Computed values

HISS run on V5MoMn4 in P4/mmm finished: calculated band gap = 0.00 eV
TASK run on Fe3 Sb2 Ti2 in #160 finished: calculated smallest direct gap = 0.928 eV
PBEsol run on Ca3 Cu1 N2 O1 in #123, (110) facet, slab thickness = 4.9 Å finished: work function = 3.23 eV
PET-OMat-S (machine-learned potential) run on Co1 Nb4 Ru5 in #12 finished: shear modulus (Hill average) = 87.90 GPa, Young's modulus (Hill average) = 234.4 GPa, Poisson's ratio (Hill average) = 0.333, longitudinal speed of sound in a polycrystal = 5.896 km/s, transverse speed of sound in a polycrystal = 2.949 km/s, elastic Debye temperature = 396.1 K